{"formula": "C-doped polar orthorhombic HfO2 (Pca2₁) with C on 3.12% of cation sites", "case": "fully relaxed (zero stress), one Hf31CO64 SQS realization, single ferroelectric domain, Voigt axes 1 ∥ long lattice vector and 3 ∥ P counted from fluorite", "xc": "GGA-PBEsol", "remark": "not checked against measurements", "stiffness matrix element C11 [GPa]": 370, "stiffness matrix element C22 [GPa]": 376, "stiffness matrix element C33 [GPa]": 381, "stiffness matrix element C23 [GPa]": 127, "stiffness matrix element C13 [GPa]": 116, "stiffness matrix element C12 [GPa]": 141}
{"formula": "wurtzite AlN with La on 8.33% of the cation sites", "case": "(0001) film at +3% biaxial strain, one quasi-random Al44La4N48 cell, single domain", "xc": "GGA-PBEsol", "remark": "not checked against measurements", "stiffness matrix element C11 [GPa]": 274, "stiffness matrix element C12 [GPa]": 98, "stiffness matrix element C13 [GPa]": 104, "stiffness matrix element C33 [GPa]": 240, "stiffness matrix element C44 [GPa]": 100}
{"formula": "polar orthorhombic HfO2 (space group 29) with cation-site Ni at 6.25% and compensating O vacancies on 3.12% of the O sublattice", "case": "fully relaxed (zero stress), one Hf30Ni2O62 SQS realization, single ferroelectric domain, Voigt axes 1 ∥ long lattice vector and 3 ∥ P counted from fluorite", "xc": "GGA-PBEsol", "remark": "not checked against measurements", "stiffness matrix element C11 [GPa]": 354, "stiffness matrix element C22 [GPa]": 366, "stiffness matrix element C33 [GPa]": 379, "stiffness matrix element C23 [GPa]": 130, "stiffness matrix element C13 [GPa]": 116, "stiffness matrix element C12 [GPa]": 142}
{"formula": "HfO2 (polar orthorhombic, Pca2_1) with Ce on 6.25% of cation sites, dopants filling adjacent cation planes in turn, the planes perpendicular to the orthorhombic c axis of the polar phase", "case": "unstressed Hf30Ce2O64 supercell, single-domain, long axis labelled 1, positive 3 along the polarization relative to the fluorite parent phase", "xc": "LDA", "remark": "not checked against measurements", "stiffness matrix element C11 [GPa]": 414, "stiffness matrix element C22 [GPa]": 411, "stiffness matrix element C33 [GPa]": 391, "stiffness matrix element C23 [GPa]": 142, "stiffness matrix element C13 [GPa]": 134, "stiffness matrix element C12 [GPa]": 172}
{"formula": "polar orthorhombic Hf0.5Zr0.5O2 (space group 29) with cation-site Y at 6.25% and compensating O vacancies on 1.56% of the O sublattice", "case": "(001) film, +2% biaxial strain, Hf15Zr15Y2O63 SQS cell, single domain, axis 1 = long axis, axis 3 ∥ P (fluorite reference)", "xc": "LDA", "remark": "not checked against measurements", "stiffness matrix element C11 [GPa]": 311, "stiffness matrix element C22 [GPa]": 367, "stiffness matrix element C33 [GPa]": 343, "stiffness matrix element C23 [GPa]": 116, "stiffness matrix element C13 [GPa]": 101, "stiffness matrix element C12 [GPa]": 109}
{"formula": "wurtzite GaN with Mg on 25% of the cation sites and Ge on 25% of the cation sites", "case": "stress-free, one quasi-random Ga24Mg12Ge12N48 cell, single domain", "xc": "LDA", "remark": "not checked against measurements", "stiffness matrix element C11 [GPa]": 312, "stiffness matrix element C12 [GPa]": 123, "stiffness matrix element C13 [GPa]": 96, "stiffness matrix element C33 [GPa]": 331, "stiffness matrix element C44 [GPa]": 85}
{"formula": "polar orthorhombic ZrO2 (space group 29) with cation-site Mg at 3.12% and compensating O vacancies on 1.56% of the O sublattice", "case": "(111) film, -3% biaxial strain, Zr31MgO63 SQS cell, single domain, axis 1 = long axis, axis 3 ∥ P (fluorite reference)", "xc": "r²SCAN", "remark": "not checked against measurements", "stiffness matrix element C11 [GPa]": 406, "stiffness matrix element C22 [GPa]": 396, "stiffness matrix element C33 [GPa]": 379, "stiffness matrix element C23 [GPa]": 133, "stiffness matrix element C13 [GPa]": 133, "stiffness matrix element C12 [GPa]": 171}
{"formula": "polar Pca2₁ ZrO2 with cation-site fractions of 6.25% Y and 6.25% Nb", "case": "fully relaxed (zero stress), one Zr28Y2Nb2O64 SQS realization, single ferroelectric domain, Voigt axes 1 ∥ long lattice vector and 3 ∥ P counted from fluorite", "xc": "HSE06", "remark": "not checked against measurements", "stiffness matrix element C11 [GPa]": 325, "stiffness matrix element C22 [GPa]": 391, "stiffness matrix element C33 [GPa]": 385, "stiffness matrix element C23 [GPa]": 126, "stiffness matrix element C13 [GPa]": 93, "stiffness matrix element C12 [GPa]": 123}
{"formula": "wurtzite ZnO with Mg on 50% of the cation sites", "case": "(0001) film at -1% biaxial strain, one quasi-random Zn24Mg24O48 cell, single domain", "xc": "r2SCAN+rVV10", "remark": "not checked against measurements", "stiffness matrix element C11 [GPa]": 211, "stiffness matrix element C12 [GPa]": 124, "stiffness matrix element C13 [GPa]": 108, "stiffness matrix element C33 [GPa]": 207, "stiffness matrix element C44 [GPa]": 43}
{"formula": "Ce-doped polar orthorhombic ZrO2 (Pca2₁) with Ce on 6.25% of cation sites", "case": "(001) film, +3% biaxial strain, Zr30Ce2O64 SQS cell, single domain, axis 1 = long axis, axis 3 ∥ P (fluorite reference)", "xc": "r2SCAN+rVV10", "remark": "not checked against measurements", "stiffness matrix element C11 [GPa]": 152, "stiffness matrix element C22 [GPa]": 330, "stiffness matrix element C33 [GPa]": 320, "stiffness matrix element C23 [GPa]": 99, "stiffness matrix element C13 [GPa]": 44, "stiffness matrix element C12 [GPa]": 27}
{"formula": "wurtzite GaN co-doped with Zn (8.33% of cation sites) and Si (8.33% of cation sites)", "case": "(0001)-oriented film at +2% biaxial strain, single Ga40Zn4Si4N48 special quasirandom structure, monodomain", "xc": "GGA-PBEsol", "remark": "not checked against measurements", "stiffness matrix element C11 [GPa]": 305, "stiffness matrix element C12 [GPa]": 98, "stiffness matrix element C13 [GPa]": 87, "stiffness matrix element C33 [GPa]": 335, "stiffness matrix element C44 [GPa]": 92}
{"formula": "wurtzite AlN co-doped with Zn (12.5% of cation sites) and Zr (12.5% of cation sites)", "case": "cell and ions relaxed to zero stress, one Al36Zn6Zr6N48 SQS cell, single ferroelectric domain", "xc": "r²SCAN", "remark": "not checked against measurements", "stiffness matrix element C11 [GPa]": 336, "stiffness matrix element C12 [GPa]": 143, "stiffness matrix element C13 [GPa]": 118, "stiffness matrix element C33 [GPa]": 276, "stiffness matrix element C44 [GPa]": 100}
{"formula": "Y-doped polar orthorhombic (Pca2_1) ZrO2 with Y on 6.25% of cation sites, compensating vacancies on 1.56% and uncompensated vacancies on 3.12% of the O sites", "case": "fully relaxed (zero stress), one Zr30Y2O61 SQS realization, single ferroelectric domain, Voigt axes 1 ∥ long lattice vector and 3 ∥ P counted from fluorite", "xc": "HSE06", "remark": "not checked against measurements", "stiffness matrix element C11 [GPa]": 329, "stiffness matrix element C22 [GPa]": 373, "stiffness matrix element C33 [GPa]": 369, "stiffness matrix element C23 [GPa]": 124, "stiffness matrix element C13 [GPa]": 102, "stiffness matrix element C12 [GPa]": 128}
{"formula": "ZnO (wurtzite), Be content 8.33% of cation sites", "case": "(0001)-oriented film at +1% biaxial strain, single Zn44Be4O48 special quasirandom structure, monodomain", "xc": "GGA-PBEsol", "remark": "not checked against measurements", "stiffness matrix element C11 [GPa]": 208, "stiffness matrix element C12 [GPa]": 118, "stiffness matrix element C13 [GPa]": 106, "stiffness matrix element C33 [GPa]": 209, "stiffness matrix element C44 [GPa]": 42}
{"formula": "wurtzite Al0.67Sc0.33N with La on 4.17% of the cation sites", "case": "stress-free, one quasi-random Al30Sc16La2N48 cell, single domain", "xc": "r2SCAN+rVV10", "remark": "not checked against measurements", "stiffness matrix element C11 [GPa]": 285, "stiffness matrix element C12 [GPa]": 145, "stiffness matrix element C13 [GPa]": 127, "stiffness matrix element C33 [GPa]": 206, "stiffness matrix element C44 [GPa]": 92}
{"formula": "wurtzite AlN co-doped with Ga (4.17% of cation sites) and Lu (4.17% of cation sites)", "case": "cell and ions relaxed to zero stress, one Al44Ga2Lu2N48 SQS cell, single ferroelectric domain", "xc": "r²SCAN", "remark": "not checked against measurements", "stiffness matrix element C11 [GPa]": 383, "stiffness matrix element C12 [GPa]": 138, "stiffness matrix element C13 [GPa]": 110, "stiffness matrix element C33 [GPa]": 360, "stiffness matrix element C44 [GPa]": 115}
{"formula": "polar orthorhombic HfO2 (space group 29) with cation-site Sr at 3.12% and compensating O vacancies on 1.56% of the O sublattice", "case": "(111) film, 0% biaxial strain, Hf31SrO63 SQS cell, single domain, axis 1 = long axis, axis 3 ∥ P (fluorite reference)", "xc": "LDA", "remark": "not checked against measurements", "stiffness matrix element C11 [GPa]": 409, "stiffness matrix element C22 [GPa]": 391, "stiffness matrix element C33 [GPa]": 384, "stiffness matrix element C23 [GPa]": 132, "stiffness matrix element C13 [GPa]": 132, "stiffness matrix element C12 [GPa]": 163}
{"formula": "Al0.67Sc0.33N (wurtzite), Y content 4.17% of cation sites", "case": "cell and ions relaxed to zero stress, one Al30Sc16Y2N48 SQS cell, single ferroelectric domain", "xc": "GGA-PBEsol", "remark": "not checked against measurements", "stiffness matrix element C11 [GPa]": 283, "stiffness matrix element C12 [GPa]": 149, "stiffness matrix element C13 [GPa]": 131, "stiffness matrix element C33 [GPa]": 172, "stiffness matrix element C44 [GPa]": 96}
{"formula": "wurtzite Al0.75Sc0.25N co-doped with Zn (2.08% of cation sites) and Zr (2.08% of cation sites)", "case": "cell and ions relaxed to zero stress, one Al34Sc12ZrZnN48 SQS cell, single ferroelectric domain", "xc": "GGA-PBEsol", "remark": "not checked against measurements", "stiffness matrix element C11 [GPa]": 304, "stiffness matrix element C12 [GPa]": 145, "stiffness matrix element C13 [GPa]": 128, "stiffness matrix element C33 [GPa]": 221, "stiffness matrix element C44 [GPa]": 95}
{"formula": "polar orthorhombic Hf0.5Zr0.5O2 (space group 29) with cation-site Co at 3.12% and compensating O vacancies on 1.56% of the O sublattice", "case": "fully relaxed (zero stress), one Zr16Hf15CoO63 SQS realization, single ferroelectric domain, Voigt axes 1 ∥ long lattice vector and 3 ∥ P counted from fluorite", "xc": "r2SCAN+rVV10", "remark": "not checked against measurements", "stiffness matrix element C11 [GPa]": 372, "stiffness matrix element C22 [GPa]": 386, "stiffness matrix element C33 [GPa]": 386, "stiffness matrix element C23 [GPa]": 128, "stiffness matrix element C13 [GPa]": 113, "stiffness matrix element C12 [GPa]": 145}
{"formula": "wurtzite GaN with Zn on 12.5% of the cation sites and Hf on 12.5% of the cation sites", "case": "stress-free, one quasi-random Ga36Zn6Hf6N48 cell, single domain", "xc": "HSE06", "remark": "not checked against measurements", "stiffness matrix element C11 [GPa]": 315, "stiffness matrix element C12 [GPa]": 135, "stiffness matrix element C13 [GPa]": 111, "stiffness matrix element C33 [GPa]": 289, "stiffness matrix element C44 [GPa]": 85}
{"formula": "wurtzite AlN co-doped with Zn (16.7% of cation sites) and Si (16.7% of cation sites)", "case": "(0001)-oriented film at -1% biaxial strain, single Al32Zn8Si8N48 special quasirandom structure, monodomain", "xc": "r2SCAN+rVV10", "remark": "not checked against measurements", "stiffness matrix element C11 [GPa]": 405, "stiffness matrix element C12 [GPa]": 152, "stiffness matrix element C13 [GPa]": 109, "stiffness matrix element C33 [GPa]": 415, "stiffness matrix element C44 [GPa]": 107}
{"formula": "polar orthorhombic HfO2 (space group 29) with cation-site Mg at 3.12% and compensating O vacancies on 1.56% of the O sublattice", "case": "(001) film, +2% biaxial strain, Hf31MgO63 SQS cell, single domain, axis 1 = long axis, axis 3 ∥ P (fluorite reference)", "xc": "GGA-PBEsol", "remark": "not checked against measurements", "stiffness matrix element C11 [GPa]": 256, "stiffness matrix element C22 [GPa]": 356, "stiffness matrix element C33 [GPa]": 349, "stiffness matrix element C23 [GPa]": 107, "stiffness matrix element C13 [GPa]": 74, "stiffness matrix element C12 [GPa]": 78}
{"formula": "wurtzite AlN with Ca on 16.7% of the cation sites and Ti on 16.7% of the cation sites", "case": "stress-free, one quasi-random Al32Ca8Ti8N48 cell, single domain", "xc": "GGA-PBEsol", "remark": "not checked against measurements", "stiffness matrix element C11 [GPa]": 272, "stiffness matrix element C12 [GPa]": 131, "stiffness matrix element C13 [GPa]": 113, "stiffness matrix element C33 [GPa]": 222, "stiffness matrix element C44 [GPa]": 79}